tetragonal AgLa2Y (I-4m2) / HISS (remark: doubtful: the average over energy may be far from the value at the Fermi level itself, and can even change the other way) / mean density of states in a window of roughly ±0.2 eV centred on EF: 1.321 states/eV per atom